Computed values

| Compound | Space group | System | Method | Remark | Formation energy above that of the most favorable Cu site, at the Ti-rich extreme where the formation energy of a native defect falls to zero [eV] | Formation energy above that of the most favorable Cu site, at the Si-rich extreme where the formation energy of a native defect falls to zero [eV] | Relative formation energy of Cu (most stable site = 0) at chemical potentials midway between the two limits [eV] |
|---|---|---|---|---|---|---|---|
| TiSi | Pnma | point defect Cu$_{Ti}$ | PBEsol | not checked against measurements | 4.44 | 0.00 | 1.11 |